{"formula": "chalcopyrite-type zinc tin phosphide", "xc": "DD-r²SCANH with spin-orbit coupling", "offset of the lowest direct gap above the band gap computed with DD-r²SCANH [eV]": 0.00}
{"formula": "Zn4GeO6", "sg": "I-42d", "xc": "DD-r²SCANH with spin-orbit coupling", "offset of the lowest direct gap above the band gap computed with DD-r²SCANH [eV]": 0.00}
{"formula": "HgBeTe2", "sg": "I-42d", "xc": "DD-r²SCANH with spin-orbit coupling", "offset of the lowest direct gap above the band gap computed with DD-r²SCANH [eV]": 0.00}
{"formula": "K2O12SrV4", "sg": "P4/nbm", "xc": "DD-r²SCANH with spin-orbit coupling", "offset of the lowest direct gap above the band gap computed with DD-r²SCANH [eV]": 0.00}
{"formula": "Ca4CoHf5Ti5TaO28", "sg": "P1", "xc": "DD-r²SCANH with spin-orbit coupling", "offset of the lowest direct gap above the band gap computed with DD-r²SCANH [eV]": 0.02}
{"formula": "Al4CdP4S", "sg": "I-4", "xc": "DD-r²SCANH with spin-orbit coupling", "offset of the lowest direct gap above the band gap computed with DD-r²SCANH [eV]": 0.17}
{"formula": "Mg2AlNbO6", "sg": "R3", "xc": "DD-r²SCANH with spin-orbit coupling", "offset of the lowest direct gap above the band gap computed with DD-r²SCANH [eV]": 0.00}
{"formula": "BaP2Zn2", "sg": "P-3m1", "xc": "DD-r²SCANH with spin-orbit coupling", "offset of the lowest direct gap above the band gap computed with DD-r²SCANH [eV]": 0.32}
{"formula": "HfNbONS2", "sg": "P21", "xc": "DD-r²SCANH with spin-orbit coupling", "offset of the lowest direct gap above the band gap computed with DD-r²SCANH [eV]": 0.32}
{"formula": "Al2InSb3", "sg": "Imm2", "xc": "DD-r²SCANH with spin-orbit coupling", "offset of the lowest direct gap above the band gap computed with DD-r²SCANH [eV]": 0.07}
{"formula": "CdGa2SiP4", "sg": "I-4", "xc": "DD-r²SCANH with spin-orbit coupling", "offset of the lowest direct gap above the band gap computed with DD-r²SCANH [eV]": 0.03}
{"formula": "HgO2Sr", "sg": "R-3m", "xc": "DD-r²SCANH with spin-orbit coupling", "offset of the lowest direct gap above the band gap computed with DD-r²SCANH [eV]": 0.21}